ωB97M-V//PBE0-D3(BJ) run on gas-phase reaction [ZnHMe]2 → 2 ZnHMe (remark: not checked against measurements) finished: G(products) − G(reactants) at 298 K and 1 bar = -3 kJ/mol, G(products) − G(reactants) at 500 K and 1 bar = -31 kJ/mol, G(products) − G(reactants) at 700 K and 1 bar = -59 kJ/mol